Crystal, Space group, Theory, Result
TaAgAu2, "R3m, #160", r2SCAN, imaginary part of the interband dielectric function at 3 eV 7.7; imaginary part of the interband dielectric function at 5 eV 7.7
HoGa3, "R-3m, #166", r2SCAN, imaginary part of the interband dielectric function at 0.5 eV 113; imaginary part of the interband dielectric function at 0.75 eV 83; imaginary part of the interband dielectric function at 1 eV 54; imaginary part of the interband dielectric function at 1.25 eV 54; imaginary part of the interband dielectric function at 1.5 eV 49; imaginary part of the interband dielectric function at 2 eV 34
Mg6Ga2N, "Fm-3m, #225", r2SCAN, imaginary part of the interband dielectric function at 0.5 eV 122; imaginary part of the interband dielectric function at 0.75 eV 50; imaginary part of the interband dielectric function at 1 eV 21; imaginary part of the interband dielectric function at 1.25 eV 9.7; imaginary part of the interband dielectric function at 1.5 eV 8.3; imaginary part of the interband dielectric function at 2 eV 13
MgZrAs2, R-3m, r2SCAN, imaginary part of the interband dielectric function at 3 eV 7.4; imaginary part of the interband dielectric function at 5 eV 9.3